Calculated properties

1. Sc2ZnSbI (0001) in R-3m, slab: large: RPBE ΔE_H2O* (RPBE) -0.03 eV
2. Ca2TaSbO7 in C2/m: DFT-HSE06 calculated energy band gap 3.00 eV
3. Rb2Na (10-12) in P6_3/mmc: r²SCAN+rVV10 E_surf 0.10 J m-2
4. Ca3InTe4 in Pm-3m: DFT-r2SCAN volume per atom 32.1 Å³ per atom
5. Re4CN in P-6m2: DFT-PBEsol volume per atom 11.3 Å³ per atom
6. Mn3V2O10 in C2/m: r²SCAN+rVV10 total magnetic moment per atom 0.00 μB per atom
7. SnSi2S6 in Fdd2: r²SCAN+rVV10 bulk modulus B_0 22 GPa
8. Li4Pb12SiO16 in I-43m: DFT-r2SCAN calculated energy band gap 1.81 eV
9. VNi5 in P2/m: DFT-r2SCAN total magnetic moment per atom 0.34 μB per atom
10. Pb6Sc7Hf8N12 in C2/m: DFT-r2SCAN heat of formation -1.52 eV/atom
11. AlO in P63/mmc: DFT-r2SCAN ρ 2.89 g/cm³, energy above the convex hull of competing phases 303 meV per atom, crystal binding energy relative to isolated atoms 5.67 eV/atom
12. Sc6SiSe5 (131) in C2/m: DFT-r2SCAN workfunction 3.10 eV
13. Li2MgNiAs2 in I-42d: r²SCAN+rVV10 shear modulus G 33 GPa, Young modulus 83 GPa
14. CaThGeTe in P4/mmm: r²SCAN+rVV10 ρ 6.61 g/cm³, energy above the convex hull of competing phases 165 meV per atom, crystal binding energy relative to isolated atoms 5.03 eV/atom, total density of states (TDOS) at E_F 0.11 per eV per atom
15. SrMgIr in P4/nmm: r²SCAN+rVV10 shear modulus G 30 GPa, Young modulus 77 GPa
16. KLa2AuO5 in P4/mbm: DFT-r2SCAN volume per atom 15.9 Å³ per atom